Computed values

Within r2SCAN (VASP, relaxed, arrangements: 3), the phosphorus jump along Si(IV)-O-Si(IV) in amorphous SiO2 model A with net charge +1 (across bridge 5, Si-O-Si bond angle of 125°) is found to have an energy of formation relative to the atom in the silicon crystal and an identically charged host of -0.67 eV.

Within HSE06, the O–Si⁴⁺–O pathway for oxygen migration around site 16 (Si–O–Si bridge angles of 143° and 152°) of the +2.0%-strained SiO2/Si(001) interface (model B, charge state +1) is found to have an energy of formation relative to the atom in the silicon crystal and an identically charged host of 4.29 eV, an energy change ΔE of the diffusion jump of 0.200 eV and a migration energy of 0.45 eV.

Within HSE06, the interfacial B jump along Si(III)-O-Si(III) in Si(110)/SiO2 with a charge of +1 (structure E, across site 21, bridge angle 139°) is found to have an energy of formation relative to the atom in the silicon crystal and an identically charged host of 1.22 eV, an energy change ΔE of the diffusion jump of -0.150 eV and a migration energy of 1.59 eV.

the Si⁰–Si¹⁺–O diffusion pathway of Ga in Si(110)/SiO2 interface model E (charge state +1, entry 12: Si–Si distance 2.35 Å, Si–O–Si angle 127°) was studied in HSE06 (VASP, on a learned potential's structure, mesh: 2), where its energy of formation relative to the atom in the silicon crystal and an identically charged host equals 1.32 eV.

Se hopping along Si⁴⁺-O-Si⁴⁺ in amorphous SiO2, model B (across 1: Si-O-Si 114°) with charge -1 was studied in HSE06, where its energy of formation relative to the atom in the silicon crystal and an identically charged host equals -0.83 eV, its energy change ΔE of the diffusion jump equals -1.20 eV and its migration energy equals 0.25 eV.

H hopping along Si⁰-Si¹⁺-O at a thick Si(001)/SiO2 interface, model H (entry 29: Si-Si 2.36 Å, Si-O-Si 145°) with charge +1 was studied in r2SCAN (VASP, on a learned potential's structure, repeats: 2x2x1), where its energy of formation relative to the atom in the silicon crystal and an identically charged host equals -1.21 eV.

the Na jump via O-Si⁴⁺-O (Si(001)/SiO2 interface, model B, around site 15, ∠Si-O-Si 143°/135°, ε = -1.5%, q = +1) was studied in HSE06, where its energy of formation relative to the atom in the silicon crystal and an identically charged host equals -3.37 eV, its energy change ΔE of the diffusion jump equals -1.11 eV and its migration energy equals 0.0400 eV.

Within r2SCAN (VASP, on a learned potential's structure, mesh: 2), Ga hopping along Si²⁺-CH2(for O)-Si²⁺ at a thick Si(001)/SiO2 interface, model F (across 12: Si-O-Si 141°) at -0.1% strain with charge +1 is found to have an energy of formation relative to the atom in the silicon crystal and an identically charged host of 2.75 eV.